Compound  Space group  Theory  Result
PbAs2O6  P-31m, #162  AFQMC on cohesion (against r2SCAN)  cohesive energy correction ΔE_coh from AFQMC 0.09 eV atom⁻¹
(110)-oriented BeSiAsP surface  I2_12_12_1, #24  r2SCAN  γ_surf 1.09 J/m²
NbFe6Ge6  P6/mmm, #191  r2SCAN  K0 148 GPa
CaAl2O(BO3)2  R-3c, #167  diffusion Monte Carlo on cohesion (with LDA's fixed nodes)  cohesive energy E_coh from diffusion quantum Monte Carlo 6.47 eV atom⁻¹